Simulation summary

Si11As6H6F4 (space group P3, trigonal) by r2SCAN -> ε_s 7
CaIn4Pb4 (space group I4/mmm, tetragonal), (001) surface plane by r2SCAN -> E_vac − E_F 3.8 eV